Calculated properties

rhombohedral Al$_4$C$_3$
functional: rMGGAC
hole mass (harmonic mean over directions): 0.778 m_e

Hf4AlC3 (P63/mmc), -0.5% biaxial strain in the (11-20) plane
functional: MACE-MPA-0 (machine-learned potential)
energy relative to the unstrained cell: 0.976 meV/atom
mean in-plane stress, positive in tension: -2.139 GPa